First-principles data

Calculations on the monoclinic Cu3Al5(100) surface (C2/m) (9.2 Å film) with PET-OMat-S (machine-learned potential) yield a γ_surf of 1.04 J/m2.
With HSE06, we obtain for the hexagonal Ti4SnC2P(11-20) surface (P-6m2) (4.7 Å film) (remark: doubtful: it includes the strain energy of another functional's geometry) a γ_surf of 2.35 J/m2.